| Formula | Space group | Case | measured | Theory | Remark | Result |
|---|---|---|---|---|---|---|
| In5As2Sb3 | R3m | +0.75% biaxial strain in the (11-20) plane | - | r2SCAN meta-GGA | - | lowest optical phonon at the zone centre (negative if imaginary) 27.04 cm⁻¹ |
| Lu$_3$Zr | Pm$\bar{3}$m | - | - | HSE06 hybrid DFT | - | lowest optical phonon at the zone centre (negative if imaginary) 74.76 cm⁻¹ |
| Lu$_3$S$_2$ | R$\bar{3}$m | - | - | PET-OMat-S (machine-learned potential) | - | lowest optical phonon at the zone centre (negative if imaginary) 73.52 cm⁻¹ |
| TlInCd$_2$F$_4$Cl$_2$ | I4mm | 2 GPa | - | DFT (PBEsol) | - | lowest optical phonon at the zone centre (negative if imaginary) 43.32 cm⁻¹; mean electronic relative permittivity 3.889; long-wavelength refractive index (mean over directions) 1.972 |
| NiAu5 | Cmmm | - | - | EAM (force field) | - | lowest optical phonon at the zone centre (negative if imaginary) 69.45 cm⁻¹ |
| Be$_2$Zn$_3$STe$_4$ | R3m | - | - | DFT (PBEsol) | - | lowest optical phonon at the zone centre (negative if imaginary) 32.48 cm⁻¹ |
| NbIrCo | P6$_3$/mmc | under uniaxial strain of +2.4% in the [11$\bar{2}$0] direction | - | r2SCAN meta-GGA | - | lowest optical phonon at the zone centre (negative if imaginary) 92.78 cm⁻¹ |
| Sn7Se5Te2 | R-3m | +4.5% shear strain between [11-20] and [0001] | - | r2SCAN meta-GGA | - | lowest optical phonon at the zone centre (negative if imaginary) -63.84 cm⁻¹ |
| NaMgAsO$_4$ | I$\bar{4}$ | 5 GPa | - | r2SCAN meta-GGA | - | lowest optical phonon at the zone centre (negative if imaginary) 152.4 cm⁻¹; mean electronic relative permittivity 2.434; long-wavelength refractive index (mean over directions) 1.560; birefringence (extraordinary less ordinary index) -0.004 |
| NaMg$_4$Sb$_3$ | R$\bar{3}$m | - | - | DFT (PBEsol) | - | lowest optical phonon at the zone centre (negative if imaginary) 51.35 cm⁻¹ |
| Rb2AuCuSe2 | C2/m | on the lattice of Rb2AuCuTe2 | - | PET-OMAD-S (machine-learned potential) | - | lowest optical phonon at the zone centre (negative if imaginary) 27.81 cm⁻¹ |
| Ni$_3$SnN | Pm$\bar{3}$m | -3% biaxial strain parallel to (111) | - | HISS | - | lowest optical phonon at the zone centre (negative if imaginary) 88.94 cm⁻¹ |
| 1T-manganese diselenide | - | +2.25% biaxial strain parallel to (0001) | - | r2SCAN+rVV10 | - | lowest optical phonon at the zone centre (negative if imaginary) 136.4 cm⁻¹ |
| Na$_2$SrPbCl$_6$ | R3 | +3.38% shear, axes [11$\bar{2}$0] and [1$\bar{1}$00] | - | r2SCAN meta-GGA | - | lowest optical phonon at the zone centre (negative if imaginary) 62.56 cm⁻¹; mean electronic relative permittivity 2.854; long-wavelength refractive index (mean over directions) 1.689 |
| Os$_4$Al$_3$Si | P4/mmm | using the Fe$_4$Al$_3$Si cell parameters | - | r2SCAN meta-GGA | doubtful: it relaxed to a cell whose proportions differ from the given one's by over 8% | lowest optical phonon at the zone centre (negative if imaginary) 96.84 cm⁻¹ |
| Cs$_4$RbCuO$_2$Te | P4/mmm | +3.38% shear, axes [110] and [001] | - | DFT (PBEsol) | - | lowest optical phonon at the zone centre (negative if imaginary) 27.07 cm⁻¹ |
| SZO | R$\bar{3}$ | - | SrZrO3 (Pnma): thermal conductivity 0.0226 W/(cm K) (ceramic, 298.2 K, 88% dense) | DFT (PBEsol) | - | lowest optical phonon at the zone centre (negative if imaginary) 131.8 cm⁻¹; mean lattice thermal conductivity at 300 K 6.760 W/(m K); lattice thermal conductivity across the c axis at 300 K 7.235 W/(m K); mean lattice thermal conductivity at 300 K with a single isotope of each element 6.788 W/(m K) |
| Y$_2$CuZnAs$_2$O$_2$ | P$\bar{4}$m2 | biaxially strained by +2.4% in the (110) plane, cell otherwise fixed | - | r2SCAN meta-GGA | - | lowest optical phonon at the zone centre (negative if imaginary) 37.65 cm⁻¹ |
| Cs2NaAuO | P4/mmm | - | - | SevenNet-l3i5+D3(BJ) (machine-learned potential) | - | lowest optical phonon at the zone centre (negative if imaginary) 25.16 cm⁻¹ |
| Sr2CaGaN3 | P4/mmm | +3.6% shear strain between [110] and [001] | - | DFT (PBEsol) | - | lowest optical phonon at the zone centre (negative if imaginary) 57.73 cm⁻¹ |
| Ba$_2$CaPbTe$_4$ | P2/m | - | - | SevenNet-l3i5 (machine-learned potential) | - | lowest optical phonon at the zone centre (negative if imaginary) 33.50 cm⁻¹ |
| ZrTiSe$_4$ | P2/m | under uniaxial strain of -2% in the [010] direction | - | HSE06+D3(BJ) | - | lowest optical phonon at the zone centre (negative if imaginary) -76.85 cm⁻¹ |
| TiSiO4 | Cmmm | - | - | rigid-ion Morse (force field) | - | lowest optical phonon at the zone centre (negative if imaginary) 38.72 cm⁻¹ |
| Na3AuSe2 | R-3c | - | - | r2SCAN meta-GGA | - | lowest optical phonon at the zone centre (negative if imaginary) 50.60 cm⁻¹; mean electronic relative permittivity 4.420; long-wavelength refractive index (mean over directions) 2.102; birefringence (extraordinary less ordinary index) 0.487 |